DFT results

r2SCAN meta-GGA gives TaPt2 (space group Immm) (remark: without LO-TO splitting) a highest-frequency Γ mode without LO–TO splitting of 171 cm⁻¹.

HISS predicts that Hf2Ti2Se3S5 (space group P1) has a CBM effective mass of 0.59 m0.

PET-MAD-S 1.6 (machine-learned potential) predicts that ordered Hg$_{0.25}$Cd$_{0.75}$Te (space group Pmm2, #25) has a volume per atom of 35.3 Å³ per atom.

HSE06+D3(BJ) predicts that 3R-indium(II) selenide (ε_[11$\bar{2}$0] = -0.8%, uniaxial) has a computed energy band gap of 1.21 eV. As measured, unstrained InSe (rhombohedral, R3m) has a band gap of 1.32 eV (indirect).

PET-OMat-S (machine-learned potential) predicts that ordered SnS$_{0.25}$Se$_{0.25}$Te$_{0.5}$ (space group R$\bar{3}$m, #166) (under an applied pressure of 6 GPa) has a lowest zone-centre optic mode frequency (negative when imaginary) of 52.50 cm⁻¹.

r2SCAN meta-GGA gives YTiN$_{2}$ (space group R$\bar{3}$m, #166) a volume per atom of 11.7 Å³ per atom.

r2SCAN+SOC predicts that Co$_{6}$Zn$_{3}$Si$_{2}$Ge (space group Cmmm, #65) has a volume per atom of 11.0 Å³ per atom.

WC gives ordered In$_{0.75}$Al$_{0.25}$N (space group Pm, #6) a computed smallest valence-to-conduction band gap at the same k-point of 0.371 eV.

r2SCAN meta-GGA gives Zn2GeSiBiSb3 (space group P1) a volume per atom of 28.7 Å³ per atom.

PET-OMAD-S (machine-learned potential) predicts that In3PAs2 (space group Imm2) has a G$_{Hill}$ of 27.24 GPa, a Hill-averaged Young's modulus of 70.35 GPa, a ν$_{VRH}$ of 0.291, a Vickers hardness (empirical model) of 4.113 GPa, a longitudinal wave velocity of the polycrystalline aggregate of 4.165 km/s and a polycrystalline transverse sound velocity of 2.260 km/s.

GGA-PBEsol gives NbMoN (space group P31m, #157) a formation energy per atom of -0.74 eV atom⁻¹.

r2SCAN meta-GGA gives YLuV$_{2}$Se$_{8}$ (space group I$\bar{4}$, #82) ((001)-plane biaxial strain: +1.5%, cell clamped out of plane) an average nearest-neighbour interatomic distance of 2.415 angstrom, a minimum first-shell coordination distance d$_{min}$ of V of 2.304 angstrom and a largest V–ligand distance in the first coordination shell of 2.309 angstrom.

SevenNet-l3i5 (machine-learned potential) gives YNiSiN (space group P4/nmm, #129) a G$_{Hill}$ of 39.54 GPa, a Hill-averaged Young's modulus of 108.9 GPa, an elastic stiffness constant C$_{11}$ of 162.7 GPa, an elastic stiffness constant C$_{12}$ of 113.6 GPa, an elastic stiffness constant C$_{13}$ of 136.7 GPa and an elastic stiffness constant C$_{33}$ of 321.3 GPa.

SCAN+rVV10 predicts that Ge3SiO8 (space group Immm) (remark: doubtful: it includes the strain energy of another functional's geometry) has a formation energy per atom of -2.19 eV atom⁻¹.

TM gives RuNiRh (space group I4mm, #107) a volume per atom of 12.7 Å³ per atom.

r2SCAN+rVV10 gives CaZnAsF (space group P4/nmm, #129) a computed smallest valence-to-conduction band gap at the same k-point of 1.469 eV.